{"compound": "C7H3NO4Zn", "space_group": "Pna21", "method": "r2SCAN+rVV10", "energy spacing of the two uppermost valence bands [eV]": 0.00}
{"compound": "manganese pyroantimonate", "space_group": "P3121, No. 152", "method": "r2SCAN+U", "energy above the hull (EAH) [meV/atom]": 21, "density [g/cm³]": 5.89, "formation energy with SOC [eV/atom]": -1.806}
{"compound": "YNbO2(SeO3)2", "space_group": "Cmce, No. 64", "method": "r2SCAN", "m*_DOS (electrons) [m_e]": 8.4, "effective density of states in the conduction band at 300 K [per cm³]": 6.1e+20, "energy separation to the next conduction band [eV]": 0.00, "hole effective mass [m_e]": 2.1, "hole density-of-states effective mass [m_e]": 3.0, "valence-band effective DOS at 300 K [per cm³]": 1.3e+20}
{"compound": "TiIr2Ga2", "space_group": "Pmmn, No. 59", "method": "r2SCAN", "DOS at the Fermi level [per eV per atom]": 0.42}